{"compound": "WMoAl₁₀", "space_group": "P312, No. 149", "system": "neutral vacancy on the Al sublattice (V_Al) (site 4 of 5), cell size N_atoms = 36", "method": "r²SCAN", "remark": "doubtful: the average over energy may be far from the value at the Fermi level itself, and can even change the other way", "N(E) within ~0.4 eV of EF [states/eV per atom]": 0.259}
{"compound": "HfTiN₂", "space_group": "P4/mmm, No. 123", "system": "(110) facet, 11.1-Å-thick slab", "method": "PET-OMat-S (machine-learned potential)", "γ_surf [J/m2]": 1.12}
{"compound": "TiNbRu2", "space_group": "P4/mmm", "method": "GGA-PBE", "remark": "doubtful: it includes the strain energy of another functional's geometry", "formation energy from the elements [eV/atom]": -0.46}
{"compound": "HfWO4", "space_group": "Cmmm", "system": "(100) surface, 6.8 Å film", "method": "GGA-PBEsol", "mean nearest-neighbour distance [Å]": 1.942, "extent of the slab's atomic coordinates along the surface normal [Å]": 6.516, "minimum interatomic distance [Å]": 1.867}